Calculated properties

amorphous TiO2 with 4.1 OH/nm², H2O adsorbed on a full inhibitor layer of trimethoxy(propyl)silane (bound by Si(nPr)(OMe)3 + H* → SiC5H13O2* + CH4O; 2.0 per nm²), 1.46 nm² cell; r2SCAN+rVV10 (remark: one patch of a glass that a learned potential made; the reference surface relaxed to a lower form); closest O···Ti contact, O of the molecule to Ti of the surface: 2.24 Å; Bader net charge of the adsorbate: 0.03 e
clean (100)-oriented TiN surface, butanoic acid adsorbed, 1.16 nm² cell; r2SCAN+rVV10; closest O···Ti contact, O of the molecule to Ti of the surface: 2.18 Å; closest H···N contact, H of the molecule to N of the surface: 1.58 Å; relative lengthening of the molecule's most elongated O-H bond upon adsorption: 9 %; Bader net charge of the adsorbate: -0.14 e
bare C54-TiSi2(001), bis(acetylacetonato)dioxomolybdenum adsorbed, 1.57 nm² cell; r2SCAN+rVV10 (remark: includes a rearrangement of the surface; the slab has a lower form); closest O···Ti contact, O of the molecule to Ti of the surface: 1.89 Å; closest O···Si contact, O of the molecule to Si of the surface: 1.70 Å; closest C···Si contact, C of the molecule to Si of the surface: 1.98 Å; relative lengthening of the molecule's most elongated Mo-O bond upon adsorption: 20 %; Bader net charge of the adsorbate: -3.19 e